First-principles data

Q: What does HSE give for La3GaO6 (space group #36) (remark: without LO-TO splitting)?
A: The top zone-centre optical mode is 650 1/cm.

Q: What does r²SCAN give for NbNi5Ga4 (space group #129)?
A: The bulk modulus K is 185 GPa.

Q: What does BSE on r²SCAN give for Cs2LiAlCl6 (space group #225)?
A: The X-ray linear dichroism (XLD) at the lithium K edge is 0.000 Mb and the E_CBM − E_peak for the first Li K-edge XANES peak (BSE) is 1.1 eV.

Q: What does r²SCAN give for potassium lanthanum sulfide (space group #166)?
A: The electronic dielectric permittivity εel (r2SCAN meta-GGA) is 4.35.